Simulation summary

4H-SiC [P63mc], P on Si's site next to a vacancy of Si, 4H polytype, charge -2, spin 1/2, on the hexagonal site of Si and the quasi-cubic site of Si, about C1 symmetry, nucleus: C with 3 Si at 1.78 to 1.79 Å, 3.38 Å from the atom with the most spin / HSE06 / A_iso(¹³C): 24.5 MHz / b(¹³C) (where A∥ = a + 2b): 11.0 MHz / site spin magnetisation (Voronoi-cell integration): 0.115 electrons / integrated s spin density inside the atomic PAW sphere: 0.005 electrons / p-orbital spin population in the atom's PAW sphere: 0.061 electrons